Calculations on the gas-phase reaction e + SiF₃(OH) → SiF₂(OH) + F⁺ + 2e with CCSD(T)//ωB97X-D3(BJ) (remark: not checked against measurements) yield a thermochemical threshold energy at 0 K of 24.43 eV.

With CCSD(T)//ωB97X-D3(BJ), we obtain for the gas-phase dissociative ionization e⁻ + Ir(PH3) → Ir⁺ + PH3 + 2 e⁻ (remark: not checked against measurements; a ground state's spin is unsure) a thermochemical threshold energy at 0 K of 10.85 eV.